Compound  System  Method  Remark  Transition level above valence band of amorphous In2O3 (+2/+1) [eV]  Transition level above valence band of amorphous In2O3 (+2/0) [eV]
V_O near the a-HfO2/a-In2O3 interface  5.4 Å into the amorphous HfO2 from interface 1  HISS  one site in one model; one charge is only metastable; a nearby site is lower; a lower state of another sort isn't counted; a lower structure may be missing; the same calculation in HSE06 missed its lab check  4.09  3.79